Cu2Mg (P6_3/mmc), neutral vacancy on the magnesium sublattice (V_Mg), Cu-rich limit, 36-atom supercell / r2SCAN meta-GGA (remark: doubtful) / formation energy 1.5 eV
ordered In0.8Al0.2P (100) (I-4m2), 8.2 Å slab / DFT (PBEsol) / electron affinity 4.1 eV
YLa4Se5 (I4/mmm), chlorine substitutional on selenium (Cl_Se) (next to 6 La), on 1 of 25 sublattice sites / r2SCAN meta-GGA / lattice constant a 4.266 Å / lattice constant c 30.20 Å / mean distance from the doped site to its 6 nearest neighbours 3.053 Å / change in volume per atom -0.429 %
Co3TaTi2 (001) (Imma), 5.9 Å slab / HSE06 hybrid DFT / density of states within about 0.2 eV of the Fermi level 0.580 states/eV per atom
VTa2O6 (P-31m), neutral hydrogen at an interstitial site (H_i), 27-atom cell, μi = μi(pure element) / TM (remark: doubtful: the cell isn't fully relaxed) / formation energy 0.7 eV
InLaMgSr (F-43m) / r2SCAN meta-GGA / density of states within about 0.2 eV of the Fermi level 0.626 states/eV per atom / mean Fermi velocity 3.565 10⁵ m/s
FeRuTi6 (100) (I4/mmm), 4.2 Å slab / DFT (PBEsol) / density of states within about 0.2 eV of the Fermi level 1.330 states/eV per atom
Na2HOBr (P21/m), neutral Li interstitial, 30-atom cell / r2SCAN+D4 / calculated widest gap near the Fermi level 4.229 eV / calculated gap between filled and empty levels 0.000 eV
SrAu5Zn (I-4m2), (100) surface, 7.1 Å film / r2SCAN+SOC (remark: doubtful: it includes the strain energy of another functional's geometry) / surface energy 0.9 J/m²
Ir2NbTiY (100) (I-4m2), 8.6 Å slab / r2SCAN+SOC / surface energy 2.0 J/m²
AlGa5P2As4 (Cm) / DFT (PBEsol) / formation energy -0.4 eV per atom
In8P5As2Sb (Amm2) / GAM / formation energy -0.1 eV per atom
Al5Cu4Rh (110) (P4/m), 4.6 Å slab / HISS (remark: doubtful: it includes the strain energy of another functional's geometry) / surface energy 1.6 J/m²
AuMgRbTe2 (C2/m), neutral rubidium-on-gold antisite defect (Rb_Au), 30-atom cell, μi = μi(pure element) / SG4 (remark: doubtful: it includes the strain energy of another functional's geometry) / formation energy -1.4 eV
NiRu2Hf3 (P4/mmm) / HSE06 hybrid DFT / density of states within about 0.2 eV of the Fermi level 0.550 states/eV per atom
ordered Mg0.5Zn1.5Rh (010) (P2_1/m), 6.0 Å slab / SevenNet-0 (machine-learned potential) / surface energy 1.3 J/m²
VTi2Si2Ge (Cmmm), neutral vanadium-on-germanium antisite defect, 36-atom cell, μi = μi(pure element) / HSE06 hybrid DFT (remark: doubtful: it includes the strain energy of another functional's geometry) / formation energy 0.6 eV
YSc3Cu4 (P4/mmm) / HSE06 hybrid DFT / density of states within about 0.4 eV of the Fermi level 0.562 states/eV per atom
Al5Rh6Hf (Cmmm) / DFT (PBEsol) / calculated band gap 0.0 eV
Al3Ga2PtSc3 (10-10) (P-62m), 5.8 Å slab / DFT (PBEsol) / work function 3.7 eV
Cu2NiCo (P-6m2) / PBEsol+DMFT / largest lasting moment of a d shell in the paramagnet 1.052 μB / largest instantaneous moment of a d shell 1.666 μB
Na3GaI4 (I4/mmm) / WC / hole mass (harmonic mean over directions) 0.352 m_e
GeSb2Te4 (R3m), Zn substituting for Ge, 1 in 4 / HSE06 hybrid DFT (remark: doubtful: it includes the strain energy of another functional's geometry) / substitution energy -0.7 eV
InNi2Sc2, (100)-oriented slab, ≈7-Å-thick layer with the outermost Ni substituted by Pd, indices in the ordered crystal's lattice basis / DFT (PBEsol) / mean distance to the nearest neighbour 2.610 Å / height between the outermost atoms 5.654 Å / distance from a replaced site to the nearest atom of the rest of the film 2.638 Å
Zn2Cd2KAs3 (11-20) (R-3m), 4.2 Å slab / DFT (PBEsol) / calculated band gap 1.5 eV
Ti3In (Pmmn), (100) surface, 11.8 Å film / MS-PBEl / density of states within about 0.2 eV of the Fermi level 1.103 states/eV per atom
CuLaSrSe3 (P2_1/m) / optB88-vdW / mean electron effective mass 0.54 electron masses
PdRh3 (I4/mmm) / MACE-MPA-0 (machine-learned potential) / formation energy 0.1 eV per atom
Na2PbMnCl6 (R3), Au substituting for Mn, 1 in 4 / HSE06 hybrid DFT / net spin moment of the cell 16 μB / largest spin moment on one atom 4.630 μB
NiPt4IrSi4 (Pm) / DFT (PBEsol) / volume 14 Å³ per atom
Cu2MgSiS2Se2 (C2), phosphorus substitutional on sulfur (P_S), on 1 of 8 sublattice sites / DFT-LDA (remark: doubtful: it includes the strain energy of another functional's geometry) / substitution energy 1.7 eV
Cd3Al2GaAs3Se3 (Cm) / r2SCAN meta-GGA / bulk modulus 62 GPa